DFT results

Compound & System & Theory & Remark & Quadrupole coupling eQVzz/h of ¹⁴N [MHz] \\
\hline
Al1 N1 & C$_\text{N}$–Mg$_\text{Al}$ pair, charge 0, spin 1, about Cs symmetry, nucleus: N with 4 Al at 1.88 to 1.90 Å, 2.97 Å from the atom with the most spin, mean of 2 alike & PBEsol on HSE06 geometries & the ground state is unsure; the sign means little, as η is near 1 & 0.27 \\